First-principles data

Mg1 Re4 Sc5 (space group P4/mmm, No. 123)
functional: GGA-PBEsol
compression modulus: 92 GPa

K1 Na5 O8 P2 (space group P21, No. 4)
functional: r²SCAN
mean atomic volume: 13.7 A^3/atom